## amorphous mixed oxide of indium, gallium and zinc in the atomic proportions 10:1:1, O atom (bonded to 4 In at 2.15 to 2.32 Å), quenched structure 3, no defects
r2SCAN with semicore states results
remark: such values missed their lab check; a learned potential made the glass
¹⁷O QCC (C_Q): -2.74 MHz

## amorphous Ga2O3, Ga atom (bonded to 4 O and 1 H; to 5 O without the defect; 2.04 Å from the defect) at an O vacancy holding one H (charge +1; as H on metal; the missing O was bonded to 3 Ga; nearest metals Ga at 1.7 Å, Ga at 2.0 Å, Ga at 2.0 Å, Ga at 2.9 Å and Ga at 3.1 Å)
r²SCAN results
remark: such values missed their lab check; a learned potential made the glass
⁷¹Ga quadrupolar coupling constant C_Q: 5.6 MHz
asymmetry η_Q of the quadrupole coupling tensor: 0.41